Sr<sub>Ag</sub> in monoclinic AgPO<sub>3</sub> (P2<sub>1</sub>/c) was studied in hybrid DFT (HSE06), where its charge-state transition level (1+/1−) referenced to the VBM equals 3.11 eV and its charge-state transition level (1+/1−) under the CBM equals 0.71 eV. ilmenite TiSnO<sub>3</sub> was studied in r2SCAN+rVV10 with HSE06 band edges, where its p-type limit of E<sub>F</sub> − E<sub>V</sub> equals 0.07 eV and its depth of the n-type pinning level below E<sub>C</sub> equals 0.43 eV.